First-principles data

Within DFT-r2SCAN, an O vacancy near the interface of amorphous Al2O3 on amorphous InGaZn4O7 (2.6 Å into the amorphous InGaZn4O7 from interface 2, total charge +1, reaction: H in the O vacancy → the vacancy + H on a nearby anion) (remark: one path at one site in one model; the products have a lower arrangement; only H's modes are counted; not checked against measurements) is found to have a ΔE_ZPE‡ (forward, H) of -0.041 eV, a ZPE correction to the forward barrier (D) of -0.029 eV, a zero-point shift of the backward barrier, protium of -0.200 eV, a ΔZPE‡_rev (D) of -0.142 eV, a ZPE(final state) − ZPE(initial state), H isotope of 0.159 eV and a ΔE_ZPE (reaction, D) of 0.112 eV.

In substituting for Ga in free-standing monolayer GaSe was studied in rev-vdW-DF2 (remark: a lower bound, as the guest's own compounds aren't counted; not checked against measurements), where its neutral-state formation energy at Ga-rich chemical potentials, with solid indium as the In source equals 0.27 eV and its neutral-state formation energy at Se-rich chemical potentials, with solid indium as the In source equals -0.79 eV.

The hydrogen–fluorine complex (H_i–F_i) in monoclinic HfO2 (charge +1, C1 symmetry, local vibrational mode: the 3rd highest of 3, a bend or wag of H across its bond to O) was studied in DFT-r2SCAN (remark: may lie within the host's longitudinal optical band), where its harmonic wavenumber shift Δν for ¹⁸O-for-¹⁶O substitution at one oxygen atom 0.97 Å from the defect's hydrogen equals -2.4 cm^-1.

the P + Tc system (two neutral atoms in free space) (lowest-energy spin-unrestricted solution found) was studied in scalar-relativistic LDA (remark: unlike r2SCAN's), where its net number of unpaired electrons at 0.35 Å equals 2, its net number of unpaired electrons at 0.9 Å equals 0.00, its net number of unpaired electrons at 1.3 Å equals 0.00 and its net number of unpaired electrons at 2 Å equals 2.

Within HSE06 on r2SCAN geometries, an O atom (bonded to 1 Ga and 2 Zn at 1.81 to 1.95 Å) in amorphous InGaZnO4 of low density (5.24 g/cm³) (defect-free, quenched sample 6) (remark: such values missed their lab check; a learned potential made the glass; the sign means little, as η is near 1) is found to have a ¹⁷O quadrupole coupling C_Q (eQV_zz/h) of 4.25 MHz.

gaseous GaMe2(iPr) (name: isopropyldimethylgallium) was studied in ωB97M-V//ωB97X-D3(BJ), where its ΔE_relax (cation, neutral geometry → cation geometry) equals -0.99 eV.

A strontium-for-gallium substitution (SrGa) in β-Ga2O3 (4i lattice site bonded to 6 O, mean bond length 2.00 Å, formation energies referenced to the elements in their standard phases) was studied in DFT-HSE06 (remark: a lower state may be missing; not checked against measurements), where its midgap formation energy equals 1.21 eV, its stable charge state q at midgap EF equals -1 e, its formation energy in the +1 charge state with the Fermi level at the valence band maximum equals 2.20 eV, its formation energy in the 0 charge state with the Fermi level at the valence band maximum equals 2.42 eV and its formation energy in the -1 charge state with the Fermi level at the valence band maximum equals 3.32 eV.

Within DD-RSH-CAM, an iridium-for-silicon substitution (IrSi) in alpha-Si3N4 (Wyckoff position 6c, coordinated by 4 N at an average distance of 1.74 Å) (remark: spin-orbit coupling matters here, and is left out; less sure for a partly filled d or f shell) is found to have an ε(3-/2-) − Ev of 5.42 eV, an Ec − ε(3-/2-) of 1.83 eV, an ε(4-/3-) − Ev of 5.68 eV and an Ec − ε(4-/3-) of 1.57 eV.

Within HSE06 (partly with r2SCAN force constants) + T-matrix and Boltzmann transport, a carbon-for-boron substitution (CB) in zinc-blende BP (F-43m, no. 216) (charge-neutral paramagnetic centers with 1 unpaired electron, N_def = 1×10^20 cm^-3) (remark: the same calculation in r2SCAN missed its lab check; leaves out scattering by the defect's spin or reorientation; from a small supercell, whose images affect the defect strongly) is found to have an average phonon-defect relaxation rate 1/τ at 1.5 THz, force-constant change only of 0.0092 ns⁻¹, an average phonon-defect relaxation rate 1/τ at 2 THz, force-constant change only of 0.029 ns⁻¹, an average phonon-defect relaxation rate 1/τ at 3 THz, force-constant change only of 0.15 ns⁻¹, an average phonon-defect relaxation rate 1/τ at 4 THz, force-constant change only of 0.47 ns⁻¹, an average phonon-defect relaxation rate 1/τ at 6 THz, force-constant change only of 2.9 ns⁻¹ and an average phonon-defect relaxation rate 1/τ at 8 THz, force-constant change only of 7.7 ns⁻¹.

A sulfur-for-nitrogen substitution (SN) in sinoite (Si2ON2) was studied in DD-RSH-CAM, where its d_min(S–Si), q = +1 equals 2.10 Å, its displacement of S from the lattice site in charge state +1 equals 0.68 Å, its d_min(S–Si), q = -1 equals 2.05 Å, its displacement of S from the lattice site in charge state -1 equals 1.89 Å, its d_min(S–Si), q = -3 equals 2.26 Å and its displacement of S from the lattice site in charge state -3 equals 2.11 Å.

an isolated Ru adatom on Ta(110) with 25% Ni in the top layer was studied in transition-state theory on PBEsol (remark: not checked against measurements; the added element's arrangement is assumed; the prefactor is assumed, and may be tenfold off), where its site-exchange rate per path with a top-layer atom, 25 °C equals 4.4e+09 s⁻¹, its site-exchange rate per path with a top-layer atom, 100 °C equals 1.6e+10 s⁻¹ and its site-exchange rate per path with a top-layer atom, 250 °C equals 7.3e+10 s⁻¹.

Within ωB97M-V//r2SCAN+rVV10 with a CCSD(T) cluster correction, the reaction Ge2H6(g) + H* → GeH3* + GeH4(g) (exchange with a surface group; the molecule's Ge atom gives one of its own H atoms to the leaving group, and takes the surface's) at a surface Si atom on hydrogen-passivated silicon (001) 2×1 surface at +1.5% strain parallel to the surface (in-plane supercell area 2.44 nm²) (remark: not checked against measurements) is found to have an E_ads before reaction (negative = bound) of -0.51 eV, a net reaction energy including product desorption, from separated reactants to separated products of -0.18 eV, a reaction energy ΔE, separated reactants → adsorbed products (before desorption) of -0.47 eV and a desorption energy of the gaseous product of 0.29 eV.